Computed values

DFT-PBEsol predicts that Rb2K3AuO2Te [Pmm2] (using the Rb2K3AgO2Te cell parameters) has a total (electronic + ionic) dielectric constant of 8.1.

DFT-PBEsol predicts that Cd3Hg2Te5 [R3m] has a bulk modulus K of 42 GPa.

DFT-r2SCAN predicts that Na3HF2 [Immm] has an atomic volume of 12.6 Å3/atom.

DFT-r2SCAN predicts that Ga4NP2Sb [R3m] has a minimum optical phonon frequency ω_min at the Γ point (imaginary modes negative) of 45.23 1/cm.